r2SCAN+D4 run on ZnC4N2H14Br4 [P21/c] finished: crystallographic density Dx = 2.80 g cm⁻³, energy relative to competing phases = 56 meV per atom
r²SCAN run on HfCuGa [P63/mmc, #194] finished: crystallographic density Dx = 10.84 g cm⁻³, energy relative to competing phases = 44 meV per atom, cohesive energy (E_coh) = 4.82 eV per atom, electronic DOS g(EF) = 0.63 per eV per atom
r²SCAN run on AgZn2InTe4 [I-42m, #121] finished: crystallographic density Dx = 5.74 g cm⁻³, energy relative to competing phases = 10 meV per atom, cohesive energy (E_coh) = 2.62 eV per atom
rev-vdW-DF2 run on arsenic triselenide (As2Se3) [R-3m, #166] finished: crystallographic density Dx = 5.54 g cm⁻³, energy relative to competing phases = -31 meV per atom; vs measured: As2Se3 (amorphous): density 4.56 g/cm³
r²SCAN run on kyawthuite (BiSbO4) [C2/c] finished: crystallographic density Dx = 8.29 g cm⁻³, energy relative to competing phases = -72 meV per atom, cohesive energy (E_coh) = 4.18 eV per atom
r²SCAN run on CaHfN2 [R-3m, #166] finished: crystallographic density Dx = 7.88 g cm⁻³, cohesive energy (E_coh) = 6.32 eV per atom
r2SCAN+rVV10 run on LuAgS2 [I41/amd, #141] finished: crystallographic density Dx = 6.99 g cm⁻³, energy relative to competing phases = 19 meV per atom, cohesive energy (E_coh) = 4.98 eV per atom
r²SCAN run on Zr20Si16B [P1, #1], non-spin-polarized finished: crystallographic density Dx = 5.62 g cm⁻³, cohesive energy (E_coh) = 6.17 eV per atom, electronic DOS g(EF) = 0.395 per eV per atom